| formula | space group | system | method | remark | result | measured |
|---|---|---|---|---|---|---|
| tetragonal Hf₂PbBaO₆ | P4/mmm, #123 | P = 10 GPa | DFT-r2SCAN | doubtful | hole mass (harmonic mean over directions) 1.484 m_e | - |
| willemite-II Si₃N₄ | I4̄3d, #220 | (001) plane strained biaxially by +1% | DFT-PBEsol | - | density 3.430 g/cm³; mean distance to the nearest neighbour 1.752 Å; shortest distance from N to its first shell of neighbours 1.752 Å; longest distance from N to its first shell of neighbours 1.755 Å; strain normal to the (001) plane -1.079 % | unstrained Si3N4 (phase not stated): density 3.2 g/cm³ |
| Y2GeSiO7 | Cm | - | DFT-r2SCAN | - | calculated band gap 5.0 eV | - |
| Pt2AgCu5 | Cmmm | - | DFT-PBEsol | - | density of states within about 0.2 eV of the Fermi level 0.378 states/eV per atom | - |
| trigonal BAlAsSb | P3m1, #156 | - | HSEsol | - | calculated band gap 0.0 eV | - |
| MnFe5Ni6 | P4/mmm | -1% biaxial strain in the (001) plane | DFT-PBE | - | net moment 1.5 μB per atom | - |
| tetragonal CoPtB₂ | I4̄m2, #119 | (001) plane strained biaxially by +1.5% | DFT-PBE | - | volume 10 Å³ per atom | - |
| monoclinic Ir₆Ta₅Ti | P2/m, #10 | P = 12 GPa | DFT-r2SCAN | - | lattice constant a 5.492 Å; lattice constant b 4.066 Å; lattice constant c 8.425 Å; density 19.18 g/cm³; mean distance to the nearest neighbour 2.656 Å; mean distance from the Ir site to its first shell of neighbours 2.841 Å | - |
| hexagonal ordered WS₁.₅Se₀.₅ | P6̄m2, #187 | ordered P6̄m2 structure with 15% unlike-atom pairs | GFN1-xTB (tight binding) | doubtful: it relaxed to a cell whose proportions differ from the given one's by over 8% | volume 17 Å³ per atom | - |
| tetragonal Ti₂SrBaO₆ | I4mm, #107 | +3.6% shear, axes [100] and [001] | DFT-PBEsol | doubtful: the cells may differ in a second way, such as a distortion that only some of them made, so their differences needn't come from the stated change | mean distance to the nearest neighbour 2.057 Å; shortest distance from Ba to its first shell of neighbours 2.739 Å; longest distance from Ba to its first shell of neighbours 2.891 Å | - |
| Al4C2Sn | R3m | at 2 GPa | PBE+D3(BJ) | - | density of states within about 0.2 eV of the Fermi level 0.223 states/eV per atom | - |
| monoclinic WSnTe₄ | P2/m, #10 | - | DFT-PBEsol | - | volume 28 Å³ per atom | - |
| MgScYO4 | Aem2 | - | DFT-PBE | doubtful | hole mass (harmonic mean over directions) 2.544 m_e | - |
| orthorhombic MgSiO₃ perovskite | - | P = 2.5 GPa | DFT-r2SCAN | - | density 4.150 g/cm³; mean distance to the nearest neighbour 1.828 Å; shortest distance from Mg to another atom 2.007 Å | MgSiO3 (bridgmanite, Pnma) at ambient pressure: density 4.11 g/cm³ |
| cubic Rh₂Y | Fd3̄m, #227 | - | PW91 | doubtful: the k-mesh, or the interpolation on it, may be too coarse | density of states within about 0.2 eV of the Fermi level 0.554 states/eV per atom | - |
| half-Heusler TiCoSb | F-43m | - | DFT-PBE | - | volume 17 Å³ per atom | - |
| orthorhombic InB₂AlP₄ | Amm2, #38 | under uniaxial strain of -1% in the [001] direction | DFT-PBEsol | without LO-TO splitting | top optical phonon 658 cm⁻¹ | - |
| tetragonal Al₃Ag | P4/mmm, #123 | (001) plane strained biaxially by -1% | PET-OMAD-S (machine-learned potential) | - | energy relative to the unstrained cell 1.850 meV/atom; mean in-plane stress, positive in tension -1.870 GPa | - |
| trigonal TaTiHfN₃ | P3̄m1, #164 | (0001) in-plane biaxial strain of +1.5%, no out-of-plane cell relaxation | DFT-r2SCAN | - | calculated band gap 0.0 eV | - |
| Mn3NiN | P-4m2 | +2.4% biaxial strain in the (001) plane | DFT-PBEsol | - | strain normal to the (001) plane -1.160 % | - |
| orthorhombic Cu₂AgNi₃Ge₂ | Pmm2, #25 | - | DFT-PBE | - | volume 13 Å³ per atom | - |
| zinc-blende Si₀.₅Ge₀.₅ | F4̄3m, #216 | - | DFT-r2SCAN | - | longitudinal speed of sound in a polycrystal 6.552 km/s; transverse speed of sound in a polycrystal 4.021 km/s; elastic Debye temperature 476.5 K | - |
| cubic SnSc₃C | Pm3̄m, #221 | fixed Sc₃AlC cell | DFT-PBEsol | - | bulk modulus 113 GPa | - |
| Zr6FeTe2 | P-62m | -3% uniaxial strain along [1-100] | PET-OMat-S (machine-learned potential) | - | energy relative to the unstrained cell 5.996 meV/atom; uniaxial stress, positive in tension -3.115 GPa | - |
| wurtzite CdS | P6₃mc, #186 | - | DFT-PBE | - | lattice constant a 4.197 Å; lattice constant c 6.830 Å; density 4.606 g/cm³; mean distance to the nearest neighbour 2.565 Å; shortest distance from Cd to its first shell of neighbours 2.565 Å; longest distance from Cd to its first shell of neighbours 2.572 Å | a = 4.137, c = 6.716 Å (300 K), density 4.82 g/cm³ (hexagonal, 298 K) |
| Hf3ZrO8 | P2/m | - | DFT-r2SCAN | - | hole mass (harmonic mean over directions) 1.932 m_e | - |
| cubic ordered AlSb₀.₂₅P₀.₇₅ | P4̄3m, #215 | fixed Al₄AsP₃ cell | DFT-PBEsol | - | shear modulus (Hill average) 39.04 GPa; Young's modulus (Hill average) 103.4 GPa; elastic constant C11 132.7 GPa; elastic constant C12 81.19 GPa; elastic constant C44 51.58 GPa | - |
| L12 Ni₃Si | - | (111) in-plane biaxial strain of +3.6%, no out-of-plane cell relaxation | DFT-PBEsol | - | mean distance to the nearest neighbour 2.477 Å; shortest distance from Ni to its first shell of neighbours 2.477 Å; longest distance from Ni to its first shell of neighbours 2.535 Å | - |
| tetragonal TiZrPb₂O₆ | P4/mmm, #123 | - | DFT-r2SCAN | doubtful: it includes the strain energy of another functional's geometry | energy of formation -2.6 eV per atom | - |
| tetragonal ScLaO₃ | I4/mcm, #140 | - | DFT-PBE | - | mean electron mass 0.81 electron masses | - |
| monoclinic AlSc₅N₆ | P2/m, #10 | - | DFT-PBEsol | doubtful: the gap is so narrow that the bands may be crossed or inverted | calculated band gap 0.1 eV | - |
| orthorhombic ordered W₀.₇₅Mo₀.₂₅S₂ | Imm2, #44 | (010) plane strained biaxially by +1% | DFT-PBE | - | hole mass (harmonic mean over directions) 0.618 m_e | - |